Computed values

Formula & Space group & Case & Functional & Remark & Result \\
\hline
Bi2S3Se & Cm & - & r²SCAN+rVV10 & doubtful: it includes the strain energy of another functional's geometry & enthalpy of mixing ΔH_mix from the C2/m end members BiSe2 and BiS2 3.919 meV per atom \\
B2La3Pt9Zn & P-3m1 & substitutional carbon on the boron site, sublattice concentration 1/4 & hybrid DFT (HSE06) & - & DOS within ~0.4 eV of EF 0.174 states/eV per atom \\
MgSeTe3Zn3 & R3m & neutral zinc-on-tellurium antisite defect (site 3 of 3), supercell of 32 atoms & DFT (PBEsol) & doubtful & total spin magnetic moment of the cell 0.221 μB; max. atomic spin moment ms 0.026 μB \\
Pd2PtZr(001) surface & Cmcm & 4.6 Å thick layer & DFT (PBEsol) & - & DOS within ~0.2 eV of EF 0.670 states/eV per atom \\
V3Cr & Immm & (010) surface, 4.1 Å film & DFT (PBEsol) & - & surface energy per unit area 2.90 J m⁻² \\
Ta3W2N5 & Amm2 & neutral N vacancy (site 3 of 5), 50-atom cell & DFT (PBEsol) & - & DOS within ~0.4 eV of EF 0.324 states/eV per atom \\
PdPtSeTe3 & - & neutral missing selenium atom in a sheet, supercell of 24 atoms & rVV10 & doubtful & work function Φ 5.49 eV \\
Pt2Ag3 & I4/mmm & (101) surface, 5.5 Å film & hybrid DFT (HSE06) & - & work function Φ 4.68 eV \\
Ni5B3 & Fmmm & Au substituting for Ni (4-fold site), 1 in 20 & PET-OMat-S (machine-learned potential) & - & substitution energy E_sub 2.75 eV \\
4H(a)-tantalum diselenide & - & 2D slab, 1-layer & r²SCAN+D3(BJ) & - & heat of formation -0.83 eV/atom \\
CuFeTa4 & P4/mcc & substitutional chromium on the iron site, sublattice concentration 1/4 & DFT (PBEsol) & - & substitution energy E_sub 1.01 eV \\
LaPd2Al3 & P6/mmm & - & DFT (r2SCAN) & - & DOS within ~0.4 eV of EF 0.454 states/eV per atom \\
SSe3Sn2 & R-3m & - & MS-B86bl & doubtful: it includes the strain energy of another functional's geometry & heat of formation -0.30 eV/atom \\
GeSi6C & Pmm2 & - & GFN1-xTB (tight binding) & - & DOS within ~0.4 eV of EF 0.103 states/eV per atom \\
Al6FeZn2 & P-62m & neutral missing zinc atom, 27 atoms per supercell, pure elements as reference & MACE-MPA-0 (machine-learned potential) & - & ΔEf 0.88 eV \\
Ag3Cs3P2 & R-3m & substitutional magnesium on the silver site, sublattice concentration 1/12 & DFT (r2SCAN) & - & calculated largest spacing between adjacent energy levels near the Fermi level 1.646 eV; calculated HOMO-LUMO energy gap ΔEHL 0.000 eV \\
ZrCuAl & P-6m2 & (11-20) surface, 8.4 Å film & r²SCAN+SOC & - & calculated Eg 0.00 eV \\
Hf7N16Ti5 & Pm & - & DFT (r2SCAN) & - & hole conductivity effective mass (directional harmonic mean) 0.702 m0 \\
CuIn5S4Se4 & P-42m & neutral missing indium atom (next to 2 S and 2 Se), 28 atoms per supercell, pure elements as reference & MACE-MPA-0 (machine-learned potential) & - & ΔEf 3.62 eV \\
Ni5Sc4Zr(110) surface & P4/mmm & 8.8 Å thick layer & optPBE-vdW & doubtful: it includes the strain energy of another functional's geometry & surface energy per unit area 1.39 J m⁻² \\
Au5Sc & C2/m & - & BLYP & - & DOS within ~0.2 eV of EF 0.414 states/eV per atom \\
YHg3 & P63/mmc & (10-10) surface, 11.3 Å film & hybrid DFT (HSE06) & - & DOS within ~0.2 eV of EF 0.556 states/eV per atom \\
CaGa2Sn(001) surface & Pnma & 11.3 Å thick layer & HISS & - & calculated Eg 0.00 eV \\
B2Cu2HgSe8Zn3 & C2 & - & MACE-MPA-0 (machine-learned potential) & - & polycrystalline transverse sound velocity 2.082 km s⁻¹; elastic-constant Debye temperature TD 251.0 K \\
YbPdZn & - & (001) film, about 8 Å thick, with Y for the outermost Yb & DFT (r2SCAN) & - & work function Φ 3.04 eV \\
SnGeSiO6 & P312 & (11-20) surface, 9.6 Å film & hybrid DFT (HSE06) & - & surface energy per unit area 1.51 J m⁻² \\
LaFe2AsN & Cmcm & - & MACE-MPA-0 (machine-learned potential) & - & heat of formation -0.72 eV/atom \\
Co2CuNi(11-20) surface & R3m & 3.7 Å thick layer & PBEsol+DMFT & - & maximum dynamically screened moment of a d shell in the paramagnetic state 1.436 μB; highest instantaneous on-site magnetic moment of the d electrons 1.815 μB; quasiparticle mass renormalization 3.659 \\
SeTe2Zn3 & Cc & - & HISS+SOC & - & electron band mass 0.13 m0 \\
Sm3YRh4 & Im-3m & - & hybrid DFT (HSE06) & - & total magnetic moment per atom 2.14 μB per atom \\
BC2LaY & I4mm & - & PET-OMat-S (machine-learned potential) & - & elastic tensor component C44 1.20 GPa; Poisson's ratio (Hill) 0.376 \\
GaAlNAs & Cm & Pb substituting for Ga (next to 3 N), 1 in 9 & hybrid DFT (HSE06) & - & substitution energy E_sub 2.28 eV \\